Simulation summary

r²SCAN run on P3Sc7 (space group P6_3mc), (10-11) surface, Sc termination above 2 Sc and Sc2P2 and, on the other side, P termination above 2 Sc finished: mean surface energy = 1.32 J/m², mean tensile surface stress averaged over directions = 1.0 N/m
r2SCAN+rVV10 run on chalcopyrite Sb2SnZn, (001) surface, half a layer of Sb termination above ZnSn, from the bulk band edges finished: electron affinity = 4.39 eV
r2SCAN+rVV10 with HSE06 band edges run on wurtzite CdTe, Y_Cd center finished: transition level above valence band (+1/0) = 1.60 eV, transition level below conduction band (+1/0) = 0.02 eV
r²SCAN run on GePd2Sr2 (space group Fdd2), (010) surface, Ge termination above Sr and, on the other side, Sr termination above 2 Pd finished: mean surface energy = 0.93 J/m², mean tensile surface stress averaged over directions = 1.2 N/m
r²SCAN run on baddeleyite-type HfO2, Sr_Hf–Y_Hf finished: lowest energy found relative to the nearest pair (charge -3, 4.54 Å apart) = -0.10 eV
r²SCAN run on filled beta-Mn-type Mo3NPd2, dilute Cu solute (remark: it replaces Pd) finished: heat of solution at saturation = -0.08 eV, change of volume = -2.5 Å³ per solute atom
r²SCAN run on AsC2Sc4 (space group Cmcm), (130) surface, As termination above Sc finished: tensile surface stress averaged over directions = 1.8 N/m
r2SCAN with HSE06 band edges run on Ca3Ga2P4 (space group C2/c), C on P's site, site 8f at 0.15 0.09 0.94 finished: transition level above valence band (0/-1) = 0.02 eV, transition level below conduction band (0/-1) = 1.66 eV
r²SCAN run on Ca4N4Ti (space group P-1), (101) surface, Ca termination above CaN finished: surface energy = 1.11 J/m²
HSE06 run on β-Ga2O3, C_O–Zr_Ga (remark: C_O–Zr_Ga(+5) has rearranged away from the named sites; C_O–Zr_Ga(+5) may not be converged; shallow levels aren't counted) finished: highest stable charge = 5 e
r²SCAN run on AgAu2In3Y3 (space group P-62m), (0001) surface, Au2In3 termination above Y3Ag finished: work function = 4.35 eV
r2SCAN with HSE06 band edges run on BeP2Sn (space group I-42d), Va_P center finished: zero phonon line (electron capture at charge +1) = 0.97 eV, relaxation energy (electron capture at charge +1) = 0.21 eV, mean phonon energy (electron capture at charge +1) = 30 meV, lower bound on the Huang Rhys factor (electron capture at charge +1) = 6.9, classical barrier to nonradiative capture (electron capture at charge +1) = 0.70 eV, emission peak if radiative (electron capture at charge +1) = 0.76 eV
r²SCAN run on Ga4Ti5 (space group P6_3/mcm), Va_Ti^0 center, 6g (0.28, 0, 0.25), titanium-rich growth finished: defect formation energy = 1.36 eV
HSE06 run on AsO10V3 (space group P-4m2), (001) surface, 5 O termination above V, from the bulk band edges finished: electron affinity = 5.66 eV
r2SCAN with HSE06 band edges run on Ba5O6Sr (space group C2/m), Va_Ba center, 4g (0, 0.34, 0) (remark: further charges may be stable) finished: zero phonon line (electron capture at charge -1) = 2.78 eV
r2SCAN with HSE06 band edges run on La2O6PdZn (space group P2_1/c), La_Pd center, μ_i fixed by the host's decomposition phases finished: formation energy with Fermi level in mid gap = 3.41 eV